We ran MACE-MPA-0 (machine-learned potential) on the C2CrSc2 (001) surface in No. 12 (5.5-Å-thick slab) and found that its surface energy is 1.73 J m-2. When AsGe2Hg2P3 in No. 5 is calculated with GGA-PBEsol, the average bond length from Hg to its 4 closest atoms is 2.560 Å.